Calculated properties

RuPd2Ni3Si3 (Amm2, no. 38) by DFT (PBE) (remark: doubtful: it includes the strain energy of another functional's geometry) -> formation energy -0.55 eV atom⁻¹
Ba4HfZrTi2O12 (Amm2, no. 38) by DFT (r2SCAN) (remark: doubtful: it includes the strain energy of another functional's geometry) -> formation energy -3.51 eV atom⁻¹
KYCuO3 (Imm2, no. 44) by DFT (PBEsol) -> formation energy -1.93 eV atom⁻¹
SiGeC4P8 (P-43m, no. 215) by DFT (PBE) -> formation energy 1.35 eV atom⁻¹
HfTi4N5 (Immm, no. 71) by MACE-MPA-0 (machine-learned potential) -> formation energy -1.78 eV atom⁻¹
Pd2Ir2GeSi3 (Pm, no. 6) by r2SCAN+rVV10 (remark: doubtful: it includes the strain energy of another functional's geometry) -> formation energy -0.60 eV atom⁻¹
SnGeS4 (P3m1, no. 156) by PBE+D3(BJ) -> formation energy -0.44 eV atom⁻¹
TcN (P63/mmc) by r2SCAN+rVV10 -> formation energy -0.09 eV atom⁻¹
Ba2ScNbO6 (Pmm2, no. 25) by DFT (PBEsol) -> formation energy -3.18 eV atom⁻¹
Cd5HgS3Te3 (P3m1) by DFT (r2SCAN) -> formation energy -0.53 eV atom⁻¹
Zr2TiN3 (I4/mmm, no. 139) by SevenNet-0 (machine-learned potential) -> formation energy -1.70 eV atom⁻¹
Na2TaNbO6 (R3, no. 146) by DFT (PBEsol) (remark: doubtful: it includes the strain energy of another functional's geometry) -> formation energy -2.62 eV atom⁻¹
TaMoS2Se2 (P-6m2, no. 187) by PBE+D3(BJ) -> formation energy -0.85 eV atom⁻¹
K3NbO8 (I-42m, no. 121) by SevenNet-0 (machine-learned potential) -> formation energy -1.41 eV atom⁻¹
Eu2OsFe3 (P6_3/mmc, no. 194) by PBE+U -> formation energy 0.32 eV atom⁻¹
TiNbC2 (R-3m, no. 166) by AM05 (remark: doubtful: it includes the strain energy of another functional's geometry) -> formation energy -0.82 eV atom⁻¹